{"formula": "Ca5Bi2Sb2", "sg": "Cmce, orthorhombic", "xc": "r2SCAN+rVV10", "shear modulus [GPa]": 19, "Young modulus [GPa]": 50}
{"formula": "cordylite (NaBaCe2(CO3)4F)", "xc": "r2SCAN+U", "shear modulus [GPa]": 35, "Young modulus [GPa]": 91}
{"formula": "Cu2CdGeTe4", "sg": "I-42m", "xc": "r2SCAN meta-GGA", "shear modulus [GPa]": 23, "Young modulus [GPa]": 59}
{"formula": "Cu", "sg": "Fm-3m", "xc": "DFT (PBEsol)", "shear modulus [GPa]": 60, "Young modulus [GPa]": 161, "experiment": "shear modulus 46 GPa (99.90% pure), Young's modulus 130 GPa (fcc, 298 K)"}
{"formula": "Ba2ZrS4", "sg": "P42/ncm, tetragonal", "xc": "r2SCAN+rVV10", "shear modulus [GPa]": 17, "Young modulus [GPa]": 48}
{"formula": "alpha-strontium metatantalate", "xc": "r2SCAN meta-GGA", "shear modulus [GPa]": 82, "Young modulus [GPa]": 205}
{"formula": "LuScO3", "sg": "P63cm", "xc": "r2SCAN meta-GGA", "shear modulus [GPa]": 77, "Young modulus [GPa]": 200}
{"formula": "Li11TiP5", "sg": "Cm, monoclinic", "xc": "DFT (PBEsol)", "shear modulus [GPa]": 34, "Young modulus [GPa]": 79}
{"formula": "Ba4SI3", "sg": "R-3m, rhombohedral", "xc": "r2SCAN+rVV10", "shear modulus [GPa]": 15, "Young modulus [GPa]": 39}
{"formula": "Cr2UO6", "sg": "P-31m, trigonal", "xc": "r2SCAN meta-GGA", "shear modulus [GPa]": 87, "Young modulus [GPa]": 231}
{"formula": "Re4As5S4", "sg": "F-43m, cubic", "xc": "r2SCAN meta-GGA", "shear modulus [GPa]": 60, "Young modulus [GPa]": 150}
{"formula": "HfNbP", "sg": "Pnma", "xc": "r2SCAN meta-GGA", "shear modulus [GPa]": 108, "Young modulus [GPa]": 272}